Cu (copper), (1 1 0) face, 8.8 Å film by WC → work function Φ 4.4 eV; vs expt.: work function = 4.7 eV (fcc, (110) face)
InCo(1 1 0) surface (#221), 13.0 Å film by vdW-DF-cx → work function Φ 4.4 eV